First-principles data

When MgYNaF₆ in No. 143 is calculated with DFT (r2SCAN), the shear modulus is 45 GPa and the Young's modulus is 116 GPa.